DFT results

crystal & space group & system & functional & remark & result \\
\hline
monoclinic HfO2 & - & ruthenium dopant on a hafnium site (Ru_Hf), overall spin moment 2 μB when the defect charge is +2, 3 μB when it is +1 & r²SCAN & the host itself traps this carrier about as well; this method missed its lab check & transition level above valence band (+2/+1) 0.09 eV; transition level below conduction band (+2/+1) 4.50 eV \\
YAG (Y3Al5O12) & Ia-3d & Ga on Y's site & HSE06 & a charge may not be stable; the carriers may be the host's own; the host's gap may be too narrow & transition level above valence band (+3/+2) 0.06 eV; transition level below conduction band (+3/+2) 6.24 eV \\